Simulation summary

PET-OMat-S (machine-learned potential) run on CdMnS2 (Cm) finished: formation energy from the elements = -0.60 eV per atom
BLYP run on C5 Nb1 Si4 (I-4m2), +0.5% uniaxial strain along [001] finished: DOS within ~0.2 eV of EF = 0.347 states/eV per atom